DFT results

When the reaction SiCl4(g) + H* → SiCl3* + HCl(g) (exchange with a surface group; the two bonds swap partners) at a surface Si atom at a step's edge on H-covered Si(001)-2×1 with unrebonded SB steps (4.73 nm² cell) is calculated with transition-state theory on ωB97M-V//r2SCAN+rVV10 with a CCSD(T) cluster correction (remark: not checked against measurements), the log₁₀ of the rate of crossing the barrier from the gas, per free site, in s⁻¹, at p = 1 Torr and T = 400 °C is -16.6, the log₁₀ of the rate of crossing the barrier from the gas, per free site, in s⁻¹, at p = 1 Torr and T = 600 °C is -12.2, the log₁₀ of the rate of crossing the barrier from the gas, per free site, in s⁻¹, at p = 1 Torr and T = 800 °C is -9.4, the log₁₀ of the rate of crossing the barrier from the gas, per free site, in s⁻¹, at p = 1 Torr and T = 1000 °C is -7.5, the log10(k/s⁻¹) from the adsorbed state at 400 °C is -8.1 and the log10(k/s⁻¹) from the adsorbed state at 600 °C is -3.4.